| Crystal | Symmetry | Case | Theory | Remark | Result |
|---|---|---|---|---|---|
| Ti2PtCu3 | Fddd | - | r2SCAN | - | main component V_zz of the EFG tensor at Pt 12.7 ×10²¹ V/m²; Pt quadrupolar asymmetry parameter η_Q 0.81 |
| Hf3Fe2Ir | P4/mmm | 193Ir Mössbauer spectrum | r2SCAN | - | quadrupole splitting ΔE_Q of Ir -1.92 mm/s; main component V_zz of the EFG tensor at Ir -12.4 ×10²¹ V/m²; Ir quadrupolar asymmetry parameter η_Q 0.00 |
| MgCoFeO4 | P4122 | - | r2SCAN+U | - | average volume per atom 10 Å^3/atom |
| monoclinic Li2Cu2PaTe4 | C2/m | - | HSE06 | - | theoretical minimum direct band gap 0.37 eV |
| IrAs3 (110)/SnS (100) | - | - | r2SCAN+rVV10 with HSE06 band edges | this method missed its lab check | CBM of IrAs3 relative to SnS 0.63 eV |
| tetragonal SrIrGeSi2 | I4mm | 193Ir Mössbauer spectrum | r2SCAN | - | quadrupole splitting ΔE_Q of Ir -0.27 mm/s; main component V_zz of the EFG tensor at Ir -1.76 ×10²¹ V/m²; Ir quadrupolar asymmetry parameter η_Q 0.00 |
| monoclinic Sr3AuGa | C2/m | - | r2SCAN | - | main component V_zz of the EFG tensor at Au -8.84 ×10²¹ V/m²; Au quadrupolar asymmetry parameter η_Q 0.81; modulus of the gold nuclear quadrupole coupling e²Qq/h 117 MHz; highest nuclear quadrupole resonance frequency of gold 64.5 MHz |
| trigonal SrCrAsO6 | P312 | - | r2SCAN+U | - | one-dimensional rms displacement of Sr atoms at 298 K 0.091 Å; one-dimensional rms displacement of Cr atoms at 298 K 0.073 Å; one-dimensional rms displacement of As atoms at 298 K 0.072 Å; one-dimensional rms displacement of O atoms at 298 K 0.088 Å |